DFT results

At the r2SCAN on HSE06 geometries level, Cr on Al's site in alpha-Al2O3 (R-3c) (charge -1, spin 2, about C1 symmetry) shows a summed spin population Σρ(Al) of 0.04 electrons, a summed spin population Σρ(Cr) of 3.61 electrons and a summed spin population Σρ(O) of 0.35 electrons.
At the r2SCAN on HSE06 geometries level, a C–Zn defect pair (C_{N}–Zn_{Al}) in 2H-aluminium nitride (charge -1, spin 1/2, about C3v symmetry) shows a summed spin population Σρ(Al) of 0.05 electrons, a summed spin population Σρ(C) of 0.58 electrons, a summed spin population Σρ(N) of 0.26 electrons and a summed spin population Σρ(Zn) of 0.11 electrons.
According to PBEsol on HSE06 geometries, Al on La's site next to N on O's site in hexagonal La2O3 (P-3m1) (charge 0, spin 1/2, on the O site with 6 La at a mean 2.73 Å, about Cs symmetry) (remark: this charge is never the stable one) has a summed spin population Σρ(Al) of 0.00 electrons, a summed spin population Σρ(La) of 0.06 electrons, a summed spin population Σρ(N) of 0.83 electrons and a summed spin population Σρ(O) of 0.12 electrons.
At the DD-PBE0 on HSE06 geometries level, an Al–F defect pair (Al_{Si}–F_{O}) in hafnium(IV) silicate (I41/amd, no. 141) (charge +1, spin 1/2, about C1 symmetry) shows a summed spin population Σρ(Al) of 0.00 electrons, a summed spin population Σρ(F) of 0.00 electrons, a summed spin population Σρ(Hf) of -0.02 electrons, a summed spin population Σρ(O) of 1.02 electrons and a summed spin population Σρ(Si) of 0.00 electrons.
At the HSE06 level, an Al–B defect pair (Al_{Si}–B_{Si}) in 4H-carborundum (4H polytype, charge -1, spin 1/2, on the hexagonal site of Si and the quasi-cubic site of Si, about Cs symmetry) shows a summed spin population Σρ(Al) of 0.01 electrons, a summed spin population Σρ(B) of 0.01 electrons, a summed spin population Σρ(C) of 0.94 electrons and a summed spin population Σρ(Si) of 0.05 electrons.
According to r2SCAN on HSE06 geometries, an Al–O defect pair (Al_{Si}–O_{N}) in sinoite (disilicon dinitride oxide) (charge +1, spin 1/2, about C1 symmetry) has a summed spin population Σρ(Al) of -0.01 electrons, a summed spin population Σρ(N) of 0.92 electrons, a summed spin population Σρ(O) of 0.11 electrons and a summed spin population Σρ(Si) of -0.02 electrons.
According to DD-PBE0 on HSE06 geometries, Al on Hf's site next to W on Hf's site in monoclinic HfO2 (P21/c) (charge -1, spin 1, about C1 symmetry) has a summed spin population Σρ(Al) of 0.01 electrons, a summed spin population Σρ(Hf) of 0.06 electrons, a summed spin population Σρ(O) of 0.43 electrons and a summed spin population Σρ(W) of 1.51 electrons.
According to PBEsol on HSE06 geometries, Al on Ga's site next to Cd on Ga's site in wurtzite GaN (P63mc) (charge 0, spin 1/2, about Cs symmetry) has a summed spin population Σρ(Al) of 0.00 electrons, a summed spin population Σρ(Cd) of 0.03 electrons, a summed spin population Σρ(Ga) of 0.01 electrons and a summed spin population Σρ(N) of 0.96 electrons.
At the r2SCAN on HSE06 geometries level, an Al–Ti defect pair (Al_{Hf}–Ti_{Hf}) in ordered Hf0.5Zr0.5O2 (Pc, no. 7) (polar orthorhombic phase, Hf and Zr in alternate (001) planes, charge -2, spin 1/2, about C1 symmetry) shows a summed spin population Σρ(Al) of 0.00 electrons, a summed spin population Σρ(Hf) of 0.01 electrons, a summed spin population Σρ(O) of 0.08 electrons, a summed spin population Σρ(Ti) of 0.87 electrons and a summed spin population Σρ(Zr) of 0.04 electrons.